DFT results

Zr4GaC2P in P-6m2
functional: PET-OMAD-S (machine-learned potential)
formation energy: -1.00 eV/atom

NaBZrO₄ in No. 82
functional: TPSS
remark: doubtful: it includes the strain energy of another functional's geometry
formation energy: -2.64 eV/atom

Zr₃Sc₃Ru₂Pt₄ intermetallic in No. 139
functional: AM05
formation energy: -0.91 eV/atom

NaAgYInI₆ in No. 146
functional: PET-OMat-S (machine-learned potential)
formation energy: -1.07 eV/atom

V4GaC2P in P-6m2
functional: optB88-vdW
formation energy: -0.66 eV/atom

BaGe₂Br₆ in No. 12
functional: LDA
remark: doubtful: it includes the strain energy of another functional's geometry
formation energy: -1.34 eV/atom

lead mercury zinc sulfide (PbHg₃ZnS₅) in No. 160
functional: r2SCAN
formation energy: -0.38 eV/atom

AlScIn2N4 in P2/m
functional: r2SCAN
formation energy: -0.77 eV/atom

BaMg₂AgZn intermetallic in No. 107
functional: r2SCAN
formation energy: -0.18 eV/atom

calcium silver sulfide (CaAg₂S₂) in No. 139
functional: r2SCAN
formation energy: -0.86 eV/atom

NaLi2Lu3S6 in C2/m
functional: vdW-DF-C09
formation energy: -2.08 eV/atom

lithium lutetium carbide (LiLuC) in No. 216
functional: r2SCAN
formation energy: -0.36 eV/atom

Cu₁₀InSn intermetallic in No. 12
functional: LDA
remark: doubtful: it includes the strain energy of another functional's geometry
formation energy: 0.02 eV/atom

RbY2TlS4 in P-6m2
functional: LDA
formation energy: -1.85 eV/atom

GeSi₅ in No. 44
functional: LAK
remark: doubtful: it includes the strain energy of another functional's geometry
formation energy: 0.02 eV/atom

tantalum molybdenum tungsten boride (Ta₃MoW₂B₆) in No. 5
functional: r2SCAN
formation energy: -0.67 eV/atom

yttrium arsenide (Y₃As₂) in No. 166
functional: PBEsol
formation energy: -1.19 eV/atom

V4Se4Br3Cl in Cm
functional: rVV10
formation energy: -0.94 eV/atom

Mg₃Ni₂Cu intermetallic in No. 65
functional: PET-OMat-S (machine-learned potential)
formation energy: -0.13 eV/atom

Cd5S2SeTe2 in R3m
functional: r2SCAN
formation energy: -0.67 eV/atom

ruthenium nickel aluminum germanide (Ru₂Ni₄Al₃Ge₃) in No. 139
functional: r2SCAN
formation energy: -0.40 eV/atom

Al₂GeS in No. 122
functional: r2SCAN
formation energy: -0.52 eV/atom

Ba₂CoGa intermetallic in No. 160
functional: PBEsol
formation energy: -0.09 eV/atom

LuTaP2 in P63/mmc
functional: SevenNet-0 (machine-learned potential)
formation energy: -1.04 eV/atom